{"compound": "amorphous InGaZnO4", "system": "O atom (bonded to 1 In and 2 Ga; 2.61 Å from the defect) at an O vacancy holding one H (charge -1; as H on metal; the missing O was bonded to 2 In and 1 Ga; nearest metals In at 1.9 Å, In at 2.5 Å, Ga at 3.1 Å, Ga at 3.7 Å and Ga at 3.8 Å)", "method": "DFT-r2SCAN", "remark": "not checked against measurements; a learned potential made the glass; it may ionize in a larger cell; metals trap two of the electrons, and in HSE06 such forms are almost never as stable as charge +1; without the cell's charged background, about 0.2 eV higher per unit of positive charge; with the core hole its sign may differ", "initial-state O 1s binding-energy shift (relative to its element's mean in the defect-free film) [eV]": -0.03, "initial-state O 1s binding-energy shift (relative to the same atom without the defect) [eV]": -0.03}